formula & case & functional & remark & result \\
\hline
low-density a-InGaZnO4 (ρ = 5.53 g/cm³) & O atom (of those within 4 Å) whose 1s level changes most at an O vacancy (charge +2) & LAK with a full core hole on r2SCAN geometries & such values missed their lab check; a learned potential made the glass; some sites include a lasting rearrangement of the glass & 1σ scatter of the O K-edge XAS center-of-gravity shift over 33 sites 0.21 eV; first-moment (centroid) shift ΔE of the O K-edge absorption versus the same atom in the defect-free host, mean for the 3 sites coordinated to 1 Ga and 3 Zn -0.33 eV; first-moment (centroid) shift ΔE of the O K-edge absorption versus the same atom in the defect-free host, mean for the 5 sites coordinated to 2 In and 1 Ga 0.02 eV; averaged shift in the mean absorption energy of the O K edge relative to the same atom without the defect, 3 sites bonded to 2 In, 1 Ga and 1 Zn -0.20 eV; averaged shift in the mean absorption energy of the O K edge relative to the same atom without the defect, 4 sites bonded to 1 In, 1 Ga and 1 Zn -0.21 eV; averaged shift in the mean absorption energy of the O K edge relative to the same atom without the defect, 4 sites bonded to 1 In, 1 Ga and 2 Zn -0.17 eV \\
amorphous phase of In-Ga-Zn-O with 3:1:1 cation stoichiometry & O atom (of those within 4 Å) whose 1s level changes most at an O vacancy (charge +2) & LAK with a full core hole on r2SCAN geometries & such values missed their lab check; a learned potential made the glass; some sites aren't minima in HSE06; some sites include a lasting rearrangement of the glass & 1σ scatter of the O K-edge XAS center-of-gravity shift over 34 sites 0.15 eV; averaged shift in the mean absorption energy of the O K edge relative to the same atom without the defect, 5 sites bonded to 2 In, 1 Ga and 1 Zn -0.19 eV; mean change in the first moment of the O K-edge absorption spectrum of each atom on introducing the defect, over the 4 O atoms bonded to 3 In -0.18 eV; mean change in the first moment of the O K-edge absorption spectrum of each atom on introducing the defect, over the 4 O atoms bonded to 4 In -0.19 eV; averaged shift in the mean absorption energy of the O K edge relative to the same atom without the defect, 5 sites bonded to 1 In, 1 Ga and 1 Zn -0.08 eV \\